First-principles data

Within HISS, H interstitial near the SiO₂–Si(111) interface (9.0 Å into the Si from interface 2, bonded to 2 Si at charge +1, bonded to 1 Si at charge -1) (remark: one site in one model; shallow levels aren't counted) is found to have an equilibrium charge state at EF = E_VBM of Si of 1 e and a charge state of lowest formation energy at the Si conduction band minimum of -1 e. Within DFT-r2SCAN, N-vacancy defect near the interface between Si₃N₄ and Si(001) (3.2 Å into the amorphous Si3N4 from interface 1, at a site bonded to 3 Si) (remark: one site in one model; shallow levels aren't counted; the defect moves or rebonds away from this site) is found to have an equilibrium charge state at EF = E_VBM of Si of 1 e and a charge state of lowest formation energy at the Si conduction band minimum of -1 e. an O vacancy near the interface of HfO2/SiO2 on Si(001) (0.1 Å into the amorphous SiO2 from interface 2, the first interface of SiO2 with HfO2, at a site bonded to 2 Hf + 1 Si) was studied in DFT-r2SCAN (remark: one site in one model; shallow levels aren't counted), where its equilibrium charge state at EF = E_VBM of Si equals 2 e and its charge state of lowest formation energy at the Si conduction band minimum equals 0.00 e.